Compound  Symmetry  System  Method  Remark  Highest zone-center phonon [cm-1]
Ag3Ga  Pm-3m  +1.6% biaxial strain in the (111) plane  DFT-LDA  without LO-TO splitting  177
TiGeO₄  I4₁/a, tetragonal  -  DFT (PBEsol)  without LO-TO splitting  786
CdIr₂Sn₂  P3̄m1, trigonal  -  DFT (PBEsol)  without LO-TO splitting  193
ordered In₀.₂Ga₀.₄Al₀.₄As  I4̄m2, tetragonal  uniaxial strain ε = +1.5% along [110]  DFT (r2SCAN)  without LO-TO splitting  380